Calculated properties

Within DD-PBE0, HfCaNa₂Te₄ (space group P2/m) ((010) in-plane biaxial strain of +2%, no out-of-plane cell relaxation) is found to have a calculated Eg (direct) of 0.969 eV.

RuBaPF (space group P4/nmm) was studied in LDA (remark: doubtful: it includes the strain energy of another functional's geometry), where its formation enthalpy equals -2.12 eV atom⁻¹.

Within r²SCAN, Sb₄Te₃ (space group R3̄m) (ε_[112̄0] = -3%, uniaxial) is found to have a volume per atom of 33.3 Å³ per atom.

Sr3Fe2O4I2 (space group I4/mmm) was studied in GGA-PBEsol, where its lowest zone-centre optic mode frequency (negative when imaginary) equals 42.48 cm-1.

Within HSE06, white tin (Sn) is found to have a DOS near EF (about ±0.2 eV) of 0.416 states/eV per atom and an avg. Fermi velocity vF of 14.22 10⁵ m/s.

C₁₄H₂₀AgF₁₂N₂O₂ (space group P2/c) was studied in rVV10, where its incompressibility equals 10 GPa.

RhCa₈ (space group Fm3̄m) was studied in mBEEF, where its calculated Eg equals 0.00 eV.

TlGaSSe (space group P3m1) was studied in rev-vdW-DF2, where its G_Hill equals 15.95 GPa, its polycrystalline Young's modulus (Hill) equals 40.01 GPa, its stiffness matrix element C11 equals 69.65 GPa, its stiffness matrix element C12 equals 17.70 GPa, its stiffness matrix element C13 equals 15.75 GPa and its stiffness matrix element C33 equals 28.86 GPa.